Ga3InSb4 (Cm) by PBE => energy of formation -0.1 eV/atom
rhombohedral indium aluminum oxide InAlO<sub>3</sub> (R32, #155), -4.5% biaxial strain in the (0001) plane by PBEsol => strain normal to the (0001) plane 4.043 %
orthorhombic Ni<sub>3</sub>Cu<sub>3</sub>Sn<sub>2</sub> intermetallic (Amm2, #38) by PBEsol => lattice constant a 4.246 Å, lattice constant b 5.354 Å, lattice constant c 9.192 Å, density 9.603 g/cm³, mean distance to the nearest neighbour 2.542 Å
CaTiO3 (R-3) by HSEsol => computed band gap 5.4 eV; vs observed: CaTiO3 (perovskite, Pnma): band gap = 3.49 eV (commercial sample)
Pb2CoWS6 (Fm-3m), at 8 GPa by PBE => net moment 0.1 μB/atom
cubic BaTiO3 (Pm-3m) by LDA => energy of formation -3.5 eV/atom; vs observed: BaTiO3 (P4mm): formation enthalpy = -1659.8 kJ/mol (298 K)
trigonal indium gallium antimonide InGaSb<sub>2</sub> (P3m1, #156) by r2SCAN+D3(BJ) => shear modulus (Hill average) 25.83 GPa, Young's modulus (Hill average) 65.84 GPa, elastic constant C11 84.01 GPa, elastic constant C12 34.43 GPa, elastic constant C13 23.36 GPa, elastic constant C33 108.5 GPa
bcc Fe (Im-3m) by r²SCAN => net moment 2.6 μB/atom; vs observed: saturation moment per atom = 2.219 μB (bcc, extrapolated to 0 K)
SrNi2Ta2O9 (Cmc21) by PBE+U => net moment 0.1 μB/atom
tetragonal rhenium molybdenum oxide ReMoO<sub>6</sub> (P4mm, #99) by PBE (remark: without LO-TO splitting) => top optical phonon 914 cm-1
rhombohedral MgY<sub>4</sub>ScRh<sub>2</sub> intermetallic (R-3m, #166) by PBEsol => density of states within about 0.2 eV of the Fermi level 0.910 states/eV per atom
cubic CsAu intermetallic (Pm-3m, #221), on the lattice of RbAu by PET-OMat-S (machine-learned potential) (remark: without LO-TO splitting) => top optical phonon 63 cm-1